{"compound": "Co7 Ge6 Sc4", "space_group": "#229", "method": "r2SCAN", "Sc phonon band center [cm-1]": 216, "Co phonon band center [cm-1]": 210, "Ge phonon band center [cm-1]": 191}
{"compound": "Cd1 Dy2 Te4", "space_group": "#227", "method": "r²SCAN+rVV10", "Dy phonon band center [cm-1]": 93, "Cd phonon band center [cm-1]": 93, "Te phonon band center [cm-1]": 101}
{"compound": "Ba1 Bi2 O1 Sr3", "space_group": "#107", "method": "r²SCAN+rVV10", "Ba phonon band center [cm-1]": 78, "Sr phonon band center [cm-1]": 113, "Bi phonon band center [cm-1]": 69, "O phonon band center [cm-1]": 278}
{"compound": "NiSi3P4", "space_group": "I-42m", "method": "r2SCAN", "Ni phonon band center [cm-1]": 211, "Si phonon band center [cm-1]": 344, "P phonon band center [cm-1]": 334}
{"compound": "Co1 Ge1 Mn2", "space_group": "#44", "method": "r2SCAN", "Mn phonon band center [cm-1]": 192, "Co phonon band center [cm-1]": 170, "Ge phonon band center [cm-1]": 162}
{"compound": "As1 O3 Y1", "space_group": "#160", "method": "r2SCAN", "Y phonon band center [cm-1]": 190, "As phonon band center [cm-1]": 229, "O phonon band center [cm-1]": 415}
{"compound": "F6 Li1 Na1 Si1", "space_group": "#149", "method": "r2SCAN", "Na phonon band center [cm-1]": 187, "Li phonon band center [cm-1]": 375, "Si phonon band center [cm-1]": 567, "F phonon band center [cm-1]": 359}
{"compound": "Ni1 P1 S1", "space_group": "#198", "method": "r2SCAN", "Ni phonon band center [cm-1]": 205, "P phonon band center [cm-1]": 301, "S phonon band center [cm-1]": 284}
{"compound": "PtP2S6", "space_group": "C2", "method": "r²SCAN+rVV10", "Pt phonon band center [cm-1]": 135, "P phonon band center [cm-1]": 413, "S phonon band center [cm-1]": 264}
{"compound": "zinc nitrate", "space_group": "#148", "method": "r2SCAN", "Zn phonon band center [cm-1]": 148, "N phonon band center [cm-1]": 947, "O phonon band center [cm-1]": 501}
{"compound": "Ga2 S5 Sr2", "space_group": "#61", "method": "r2SCAN", "Sr phonon band center [cm-1]": 106, "Ga phonon band center [cm-1]": 183, "S phonon band center [cm-1]": 238}
{"compound": "Ba1 O6 Pt1 Sb1", "space_group": "#149", "method": "r2SCAN", "mean phonon frequency [cm-1]": 345, "Debye temperature ΘD based on the mean phonon frequency ⟨ω⟩ [K]": 661, "widest gap in the phonon density of states [cm-1]": 94, "ZPE [meV/atom]": 64.1, "specific heat capacity at constant volume cV (T = 298 K) [J/g·K]": 0.314}